Relaxed structures from a DFT study of N on P's site next to O on P's site in GaP (F-43m)

They can include metastable forms, forms that only their symmetry keeps from distorting, and reference structures, such as a clean host or a free molecule. Many lattices were held, and may come from another functional. Learned potentials proposed many of the starting structures, and made any amorphous part.

A supercell with the defect (32 Ga, 1 N, 1 O and 30 P atoms, charge -1), relaxed in r2SCAN:
64
Lattice="0 0 10.9039 0 10.9039 0 -10.9039 0 0" pbc="T T T"
Ga -8.158 2.741 0.011
Ga -2.679 2.804 0.013
Ga -5.448 5.447 0.038
Ga -0.083 5.407 0.045
Ga -2.739 8.11 0.059
P -4.034 1.295 1.297
P -6.83 9.572 1.345
P -9.551 1.387 1.36
P -6.737 4.051 1.445
P -9.534 6.787 1.365
P -1.343 9.497 1.364
P -1.514 4.189 1.508
P -4.116 6.747 1.488
Ga -8.186 0.032 2.722
Ga -0.049 2.776 2.673
Ga -5.513 8.197 2.726
Ga -2.711 10.835 2.737
Ga -5.273 2.639 2.763
Ga -8.135 5.455 2.773
Ga -0.035 8.121 2.768
Ga -3.311 5.394 3.388
O -3.873 3.466 3.802
P -1.345 1.337 4.053
P -6.775 1.377 4.097
P -9.555 4.098 4.088
P -4.094 9.48 4.145
P -9.559 9.55 4.088
P -1.47 6.796 4.171
P -6.814 6.859 4.16
Ga -2.837 2.69 5.255
Ga -8.099 2.819 5.439
Ga -0.034 5.464 5.448
Ga -5.007 5.794 5.425
Ga -0.007 0.01 5.452
Ga -8.213 8.194 5.467
Ga -5.469 10.873 5.461
Ga -2.843 8.072 5.665
P -1.533 4.137 6.707
P -6.635 4.242 6.697
P -9.511 1.411 6.79
P -4.11 1.38 6.783
P -9.561 6.81 6.835
P -6.779 9.485 6.841
P -1.381 9.544 6.848
N -4.047 6.936 6.883
Ga -2.914 5.653 8.008
Ga -5.269 8.036 8.047
Ga -5.456 2.794 8.133
Ga -0.057 2.777 8.12
Ga -8.116 5.457 8.138
Ga -8.158 0.008 8.174
Ga -2.723 0.031 8.191
Ga -0.016 8.18 8.209
P -6.796 1.397 9.515
P -1.356 1.398 9.54
P -9.545 4.109 9.52
P -4.086 4.157 9.496
P -6.748 6.81 9.511
P -1.417 6.794 9.511
P -9.531 9.549 9.542
P -4.067 9.485 9.518
Ga -5.452 10.881 10.845
Ga -0.002 0.007 10.901
Ga -8.161 8.169 10.885

A supercell with the defect (32 Ga, 1 N, 1 O and 30 P atoms, charge -1), relaxed in HSE06:
64
Lattice="0 0 10.9039 0 10.9039 0 -10.9039 0 0" pbc="T T T"
Ga -8.159 2.74 0.011
Ga -2.679 2.807 0.011
Ga -5.449 5.446 0.037
Ga -0.083 5.405 0.044
Ga -2.737 8.106 0.062
P -4.032 1.295 1.295
P -6.83 9.571 1.345
P -9.551 1.387 1.36
P -6.736 4.049 1.445
P -9.534 6.785 1.364
P -1.342 9.496 1.364
P -1.517 4.194 1.506
P -4.115 6.744 1.49
Ga -8.185 0.031 2.723
Ga -0.052 2.778 2.669
Ga -5.511 8.195 2.727
Ga -2.711 10.832 2.737
Ga -5.265 2.64 2.766
Ga -8.134 5.452 2.773
Ga -0.033 8.118 2.768
Ga -3.313 5.397 3.393
O -3.872 3.469 3.801
P -1.347 1.339 4.051
P -6.774 1.378 4.096
P -9.556 4.097 4.087
P -4.093 9.477 4.147
P -9.561 9.55 4.088
P -1.47 6.794 4.172
P -6.814 6.859 4.161
Ga -2.842 2.695 5.249
Ga -8.097 2.819 5.441
Ga -0.033 5.461 5.449
Ga -5.005 5.805 5.433
Ga -0.008 0.01 5.452
Ga -8.213 8.194 5.467
Ga -5.468 10.872 5.462
Ga -2.846 8.066 5.67
P -1.537 4.137 6.706
P -6.634 4.247 6.695
P -9.512 1.411 6.79
P -4.109 1.382 6.781
P -9.561 6.809 6.836
P -6.779 9.483 6.842
P -1.383 9.542 6.846
N -4.048 6.938 6.885
Ga -2.917 5.658 8.003
Ga -5.265 8.034 8.046
Ga -5.456 2.797 8.132
Ga -0.057 2.778 8.119
Ga -8.114 5.456 8.139
Ga -8.158 0.007 8.174
Ga -2.724 0.03 8.19
Ga -0.015 8.179 8.209
P -6.796 1.398 9.513
P -1.357 1.399 9.537
P -9.544 4.109 9.52
P -4.085 4.16 9.493
P -6.747 6.812 9.511
P -1.418 6.793 9.509
P -9.532 9.549 9.542
P -4.066 9.483 9.52
Ga -5.452 10.882 10.844
Ga -0.003 0.007 10.901
Ga -8.162 8.168 10.886

A supercell with the defect (32 Ga, 1 N, 1 O and 30 P atoms, charge -1), relaxed in PBEsol:
64
Lattice="0 0 10.9039 0 10.9039 0 -10.9039 0 0" pbc="T T T"
Ga -0.012 0.011 0.005
Ga -8.17 2.745 0.019
Ga -5.472 5.461 0.009
Ga -0.048 5.46 0.022
Ga -2.743 8.159 0.043
P -4.055 1.321 1.322
P -9.544 1.375 1.372
P -6.76 4.079 1.428
P -1.425 4.103 1.412
P -9.538 6.804 1.389
P -4.118 6.765 1.442
P -6.814 9.544 1.382
P -1.353 9.518 1.384
Ga -8.167 0.03 2.741
Ga -0.02 2.731 2.726
Ga -5.271 2.727 2.754
Ga -8.129 5.472 2.794
Ga -0.046 8.133 2.788
Ga -5.507 8.152 2.783
Ga -2.722 10.86 2.757
Ga -2.912 5.266 2.901
O -3.851 3.672 3.724
P -6.764 1.423 4.096
P -1.398 1.383 4.096
P -9.558 4.103 4.098
P -9.559 9.555 4.106
P -6.754 6.772 4.216
P -1.51 6.771 4.161
P -4.1 9.486 4.154
Ga -2.888 2.846 5.261
Ga -0.035 0.012 5.46
Ga -8.129 2.807 5.467
Ga -0.037 5.47 5.454
Ga -4.913 5.577 5.548
Ga -8.174 8.173 5.455
Ga -5.474 10.899 5.459
Ga -2.902 8.042 5.676
P -1.516 4.162 6.742
P -9.534 1.397 6.802
P -4.126 1.437 6.761
P -6.731 4.227 6.752
P -9.567 6.827 6.83
P -6.774 9.496 6.841
P -1.413 9.528 6.829
N -4.038 6.953 6.943
Ga -2.908 5.673 8.026
Ga -5.506 2.789 8.145
Ga -0.059 2.784 8.127
Ga -5.265 8.052 8.062
Ga -8.166 0.002 8.178
Ga -2.743 0.053 8.158
Ga -8.162 5.459 8.163
Ga -0.025 8.197 8.2
P -6.812 1.383 9.541
P -1.363 1.39 9.528
P -9.563 4.113 9.542
P -4.109 4.162 9.482
P -6.771 6.833 9.502
P -1.417 6.818 9.524
P -4.085 9.529 9.52
P -9.542 9.552 9.551
Ga -2.733 2.77 10.865
Ga -8.166 8.182 10.902
Ga -5.466 10.884 10.882

A supercell with the defect (32 Ga, 1 N, 1 O and 30 P atoms, charge -1), relaxed in RPBE:
64
Lattice="0 0 10.9039 0 10.9039 0 -10.9039 0 0" pbc="T T T"
Ga -0.013 0.014 0.001
Ga -8.172 2.746 0.012
Ga -2.716 2.806 0.011
Ga -5.458 5.449 0.029
Ga -2.741 8.13 0.05
Ga -0.085 5.435 0.055
P -4.048 1.293 1.302
P -9.561 1.392 1.367
P -6.747 4.049 1.438
P -9.53 6.792 1.374
P -1.342 9.502 1.37
P -6.831 9.567 1.353
P -1.52 4.183 1.518
P -4.115 6.764 1.462
Ga -8.189 0.033 2.728
Ga -0.052 2.765 2.704
Ga -5.517 8.182 2.74
Ga -2.719 10.837 2.743
Ga -5.299 2.639 2.763
Ga -8.132 5.453 2.776
Ga -0.017 8.135 2.775
Ga -3.118 5.351 3.182
O -3.916 3.514 3.817
P -1.363 1.342 4.074
P -6.789 1.378 4.104
P -9.557 4.097 4.095
P -4.097 9.478 4.146
P -9.549 9.554 4.101
P -6.786 6.813 4.173
P -1.457 6.816 4.162
Ga -2.858 2.718 5.273
Ga -0.032 5.467 5.449
Ga -4.912 5.714 5.384
Ga -0.006 0.013 5.464
Ga -8.102 2.822 5.458
Ga -8.191 8.176 5.462
Ga -5.474 10.873 5.464
Ga -2.848 8.073 5.663
P -1.533 4.142 6.714
P -6.638 4.254 6.686
P -9.518 1.418 6.802
P -4.12 1.388 6.789
P -9.559 6.81 6.836
P -6.779 9.48 6.848
P -1.385 9.547 6.85
N -4.033 6.935 6.891
Ga -2.908 5.653 8.012
Ga -5.266 8.032 8.047
Ga -5.481 2.798 8.132
Ga -0.065 2.791 8.124
Ga -8.117 5.451 8.138
Ga -8.166 0.005 8.174
Ga -2.73 0.044 8.192
Ga -0.015 8.182 8.208
P -6.81 1.398 9.519
P -1.364 1.414 9.549
P -9.56 4.12 9.533
P -4.096 4.159 9.49
P -6.754 6.817 9.508
P -1.418 6.798 9.516
P -4.075 9.496 9.515
P -9.539 9.553 9.548
Ga -5.463 10.881 10.845
Ga -8.165 8.171 10.886
